formula & space group & system & functional & surface energy [J/m²] \\
\hline
zirconium vanadium selenide (ZrVSe$_{4}$) & #7 & (010) facet, 12.6 Å thick film & MACE-MPA-0 (machine-learned potential) & 0.57 \\